crystal; case; method; remark; A_iso(47Ti) of the atom with the highest spin population, q = 0 [MHz]
Ti substituting for Al near the a-Al2O3/a-InGaZnO4 interface; 0.5 Å into the amorphous Al2O3 from interface 2, at a site bonded to 4 O; HSE; "one site in one model; this method missed its lab check"; 32.6